compound & symmetry & functional & result \\
\hline
cubic Ni8IrS8 & No. 225 & DFT (r2SCAN) & Ni 3d projected DOS at the Fermi level (states/eV per Ni atom) 0.81; Ir 5d projected DOS at the Fermi level (states/eV per Ir atom) 0.39; S 3p projected DOS at the Fermi level (states/eV per S atom) 0.49 \\
orthorhombic CaSnBi & No. 63 & r²SCAN+rVV10 & Ca 3d projected DOS at the Fermi level (states/eV per Ca atom) 0.36; Sn 5s projected DOS at the Fermi level (states/eV per Sn atom) 0.059; Sn 5p projected DOS at the Fermi level (states/eV per Sn atom) 0.64; Bi 6s projected DOS at the Fermi level (states/eV per Bi atom) 0.029; Bi 6p projected DOS at the Fermi level (states/eV per Bi atom) 0.35 \\